Calculated properties

Crystal & System & Theory & Remark & Result \\
\hline
the reaction Mo(N(CH3)2)4* → Mo(N(CH3)2)3* + N(CH3)2* on Mo(110) precovered with 1.7 N(CH3)2 per nm² & 1.75 nm² cell & RPBE//rev-vdW-DF2 & the reactant is unbound in this method, so this means little; the top lies below the separated reactants or products & intrinsic activation energy of the surface step, from the adsorbed reactant -0.01 eV \\
CH2CCH(ads) → CHCCH(ads) + H(ads) on the Ru(10-11) surface & - & RPBE//rev-vdW-DF2 & - & intrinsic activation energy of the surface step, from the adsorbed reactant 0.37 eV \\
the reaction H2* → 2 H* on Al/Ni-terminated NiAl(110) precovered with 12.8 Al per nm² & 0.94 nm² cell & optB88-vdW//rev-vdW-DF2 & the same calculation in rev-vdW-DF2 missed its lab check on clean surfaces' barriers & intrinsic activation energy of the surface step, from the adsorbed reactant 0.99 eV; reverse barrier height, E_b,rev, from products at infinite separation on the surface 1.15 eV; energy of the activated complex relative to the reactant in the gas phase 0.93 eV; ΔE_a,app (covered − clean), with gas-phase reference states 0.66 eV \\
reaction [CH3][N]1[Si]2[N]([CH3])[C]12[CH3]* → cyclo[C(CH3)N(CH3)SiN(CH3)]* on Ir(111) & - & optB88-vdW//rev-vdW-DF2 & the same calculation in rev-vdW-DF2 missed its lab check; an earlier saddle may be higher; further bonds break past the saddle & intrinsic activation energy of the surface step, from the adsorbed reactant 1.09 eV \\
surface reaction CHC_ads → CH_ads + C_ads at the Si-terminated (111) surface of CoSi2 & - & optB88-vdW//rev-vdW-DF2 & the same calculation in rev-vdW-DF2 missed its lab check & intrinsic activation energy of the surface step, from the adsorbed reactant 1.94 eV \\
CH3CHNC(CH3)NC(CH2)CH3* → CH3C(CH2)NC(CH3)NCCH3* + H* step on the Ni-terminated δ-Ni2Si(100) slab (axes b < a < c) & - & r2SCAN+rVV10//rev-vdW-DF2 & the same calculation in rev-vdW-DF2 missed its lab check & intrinsic activation energy of the surface step, from the adsorbed reactant 0.97 eV; energy of the activated complex relative to the reactant in the gas phase -2.56 eV \\
CH2* → CH* + H* on Co/Si-terminated CoSi(100) & - & optB88-vdW//rev-vdW-DF2 & the same calculation in rev-vdW-DF2 missed its lab check & intrinsic activation energy of the surface step, from the adsorbed reactant 0.69 eV \\
CCN_ads → C2_ads + N_ads on silicon-terminated NiSi2(111) & - & rev-vdW-DF2 & this method missed its lab check; the surface itself rearranges; a much lower path may exist & intrinsic activation energy of the surface step, from the adsorbed reactant 2.09 eV \\
the reaction CH3CCH* → CH2CCH* + H* on Rh(211) & - & r2SCAN+rVV10//rev-vdW-DF2 & the same calculation in rev-vdW-DF2 missed its lab check; the slab's lower magnetic state isn't used & intrinsic activation energy of the surface step, from the adsorbed reactant 0.56 eV; energy of the activated complex relative to the reactant in the gas phase -2.91 eV \\